Q: What does HSE give for KLaSTe [R3m, no. 160]?
A: The computed energy gap is 2.39 eV.

Q: What does GGA-PBEsol give for La2AuSi [Amm2] (remark: without LO-TO splitting)?
A: The ω_max(Γ) is 233 cm-1.

Task: estimate the PBEsol+DMFT result for L10 VIr [P4/mmm, no. 123].
Answer: largest paramagnetic-state d-shell local moment at long times 0.316 μ_B, highest instantaneous on-site magnetic moment of the d electrons 1.869 μ_B and quasiparticle mass enhancement 1/Z 1.272

Q: What does r2SCAN+SOC give for MgTiZn [P4/nmm, no. 129]?
A: The density of electronic states g(E) within roughly 0.2 eV on either side of the Fermi level is 0.595 states/eV per atom.

Task: estimate the r2SCAN+rVV10 result for SnGeSi2O8 [Cmmm, no. 65].
Answer: effective mass of electrons 0.33 m_e

Task: estimate the LDA result for ZrPtGa [P63/mmc, no. 194] (under uniaxial strain of +1.5% in the [11-20] direction) (remark: doubtful).
Answer: energy relative to the unstrained structure 2.540 meV/atom

In experiments on CuI (F-43m), the band gap is 3.0 eV (approximate).
Task: estimate the HSE06+D3(BJ) result for cuprous iodide [C2/m, no. 12].
Answer: computed energy gap 2.96 eV

Task: estimate the MACE-MPA-0 (machine-learned potential) result for Y2InCu3O6 [C2/m, no. 12].
Answer: E_f -2.06 eV per atom

Task: estimate the MACE-MPA-0 (machine-learned potential) result for CuGaAl [I4mm, no. 107] (remark: without LO-TO splitting).
Answer: ω_max(Γ) 207 cm-1

Q: What does HISS+SOC give for Cs2AgAs [Cmcm, no. 63] (+4.5% biaxial strain parallel to (001))?
A: The computed energy gap is 1.80 eV.

Task: estimate the optPBE-vdW result for NbWSSe3 [P3m1, no. 156].
Answer: computed energy gap 0.00 eV

Task: estimate the r²SCAN result for Na2SnMg2Te4 [C2/m, no. 12] (remark: without LO-TO splitting).
Answer: ω_max(Γ) 302 cm-1

Q: What does LDA give for PtBiTe [Pmn21, no. 31] (under uniaxial strain of +0.8% in the [001] direction)?
A: The density of electronic states g(E) within roughly 0.2 eV on either side of the Fermi level is 0.528 states/eV per atom.

Task: estimate the PET-OMat-S (machine-learned potential) result for Ag2HgGeTe4 [I-42m, no. 121] (constrained to the Ag2HgSnTe4 lattice) (remark: without LO-TO splitting).
Answer: ω_max(Γ) 190 cm-1

Q: What does MS1 give for Sr2IrZn [R3m, no. 160]?
A: The computed energy gap is 0.00 eV.

Q: What does HISS give for Ba2PdCu [R3m]?
A: The density of electronic states g(E) within roughly 0.2 eV on either side of the Fermi level is 0.701 states/eV per atom.